{"compound": "Nb substituting for one Cu atom in the first layer of the Cu(100) surface", "method": "rev-vdW-DF2", "height of Nb above the clean surface's top atoms [Å]": 0.21, "displacement of Nb from the lattice site [Å]": 0.21, "distance from Nb to the nearest Cu [Å]": 2.60, "Bader charge of Nb [e]": 0.85, "largest displacement of a host atom [Å]": 0.06}